At the r2SCAN level, L10 AuCu in P4/mmm shows a density of states N(E) averaged over approximately E<sub>F</sub> ± 0.2 eV of 0.296 states/eV per atom and an avg. Fermi velocity v<sub>F</sub> of 11.90 10⁵ m/s.